Calculated properties

r²SCAN+rVV10 gives rutile-structured MgF$_{2}$ (110) covered by Ta (110) (remark: this method failed a lab check: a work of adhesion's change between two substrates) a W$_{sep}$ of 0.82 J/m2, an adhesion energy W$_{ad}$ (capped at twice the metal's surface energy) of 0.82 J/m2 and a Young's contact angle of 135 °.

r²SCAN with hybrid band edges predicts that amorphous Hf$_{0.8}$B$_{0.2}$O$_{1.9}$ in contact with Si (remark: a learned potential made the glass; this method failed its lab check) has a conduction-edge offset (Hf$_{0.8}$B$_{0.2}$O$_{1.9}$ relative to Si) of 1.719 eV and a valence-edge offset (hole barrier) of 3.484 eV.

r²SCAN gives a crystalline Zr$_{3}$NbN$_{4}$ electrode on amorphous ZrO$_{2}$ (remark: a learned potential made the glass) a work function of the metal surface exposed by separating the interface of 2.451 eV and an unrelaxed work of separation of 2.368 J/m2.

r²SCAN+rVV10 predicts that bixbyite-structured Sc$_{2}$O$_{3}$ (110) covered by Sn (100) (remark: this method failed a lab check: a work of adhesion's change between two substrates) has a W$_{sep}$ of 0.68 J/m2, an adhesion energy W$_{ad}$ (capped at twice the metal's surface energy) of 0.68 J/m2 and a Young's contact angle of 81 °.